Calculated properties

We ran PBEsol on a (001)-oriented surface of VRh (space group P2/m) (19.5 Å thin film) and found that its E_surf is 2.65 J m-2.
We ran PBEsol+SOC on neutral interstitial Rh (Rhᵢ) in BaRhO₆I (space group P312) (27-site supercell) and found that its net μ_spin per cell is 0.989 μ_B, its largest local spin magnetic moment μ_spin is 0.387 μ_B and its maximum absolute site-resolved orbital moment m_orb is 0.017 μ_B.
When Co on the Ni site (CoNi) (next to 2 Ir and 10 Ni) in IrNi₇ (space group Fm3̄m) (substituted fraction x = 1/28) is calculated with r²SCAN, the density of states within about 0.4 eV of the Fermi energy is 1.161 states/eV per atom, the electron spin polarization in an energy window around E_F is -58.61 %, the net μ_spin per cell is 23.77 μ_B and the largest local spin magnetic moment μ_spin is 1.983 μ_B.
We ran HSE06 on the (010) surface of Ag2HgGeS3Te (space group Cm) (4.0 Å film) and found that its theoretical minimum vertical band gap is 2.637 eV.
When Ta₄NbW₅ (space group P4/mmm) is calculated with MGGAC, the density of states within about 0.4 eV of the Fermi energy is 0.747 states/eV per atom.
When Ag₅Al₄ (space group I4/mmm) is calculated with PET-OMat-S (machine-learned potential), the heat of formation is -0.05 eV/atom.
When Zr substituting for W in β-WB (space group Cmcm) (1 in 14) is calculated with r2SCAN+SOC, the density of states within about 0.4 eV of the Fermi energy is 0.348 states/eV per atom.
When MoPt₂ (space group Immm) is calculated with PBEsol, the heat of formation is -0.40 eV/atom.
We ran LDA on Cd₅Se₄Te (space group I4̄) and found that its reciprocal of the direction-averaged inverse hole effective mass is 0.087 m_e.
We ran optPBE-vdW on V₃GaC (space group Cmcm) and found that its density of states within about 0.4 eV of the Fermi energy is 0.703 states/eV per atom.
When TiAlCoCu₂ (space group Cmcm) is calculated with MACE-MPA-0 (machine-learned potential), the polycrystalline transverse sound velocity is 3.033 km s⁻¹ and the Debye temperature Θ_D from the average sound velocity is 432.1 K.
When Bi on the Nb site (BiNb) in CuAu-type NbIr (substituted fraction x = 1/16) is calculated with PET-OMat-S (machine-learned potential), the substitution energy is 2.17 eV.
When a (100)-oriented surface of Np₂Rh₂In (space group P4/mbm) (7.5 Å thin film) is calculated with PBEsol, the workfunction is 3.29 eV.
When a (100)-oriented surface of FeIr₂Ni (space group I4̄m2) (5.5 Å thin film) is calculated with r²SCAN, the net magnetic moment μ is 1.13 Bohr magnetons per atom.
When Rb2KTa2NbO9 (space group P3m1) is calculated with r²SCAN, the heat of formation is -2.81 eV/atom.
When a (101̄0)-oriented surface of W₂Co₃Ni₃ (space group R32) (3.9 Å thin film) is calculated with PBEsol, the net magnetic moment μ is 0.32 Bohr magnetons per atom.
We ran r²SCAN on a (001)-oriented surface of SrPt₄Ga₂ (space group P4₂/mnm) (4.0 Å thin film) and found that its density of states within about 0.2 eV of the Fermi energy is 0.536 states/eV per atom.
When Sc6InGaN8 (space group C2) is calculated with r²SCAN, the theoretical band gap E_g is 1.26 eV.
When Al on the Zn site (AlZn) (next to 4 Au, 4 Ir and 6 Zn) in Ir₂AuZn₃ (space group P4/mmm) (substituted fraction x = 1/12) is calculated with optB86b-vdW (remark: doubtful), the density of states within about 0.4 eV of the Fermi energy is 0.288 states/eV per atom.
When Te substituting for As (next to 1 Al and 3 Ga) in Ga5Al3As8 (space group P-4m2) (1 in 32) is calculated with LDA (remark: doubtful: it includes the strain energy of another functional's geometry), the substitution energy is 0.76 eV.
When In₅GaN₄Sb₂ (space group Cm) is calculated with optB88-vdW (remark: doubtful: it includes the strain energy of another functional's geometry), the heat of formation is 0.12 eV/atom.
We ran WC on a (0001)-oriented surface of BiAs₃ (space group R3̄m) (7.3 Å thin film) (remark: doubtful) and found that its workfunction is 4.46 eV.
When the (10-10) surface of Sc3AgAl3Ge2 (space group P-62m) (5.8 Å film) is calculated with HSE06, the theoretical band gap E_g is 0.00 eV.
When a (010)-oriented surface of Cs₂AgCuO₄ (space group Amm2) (7.8 Å thin film) is calculated with r2SCAN+rVV10, the E_vac − E_CBM is 2.85 eV.